DFT results

CaCuAl, (100) film, ≈14-Å-thick layer, indices in the ordered crystal's lattice basis | optPBE-vdW | density of states N(E) averaged over approximately E_F ± 0.2 eV: 0.473 states/eV per atom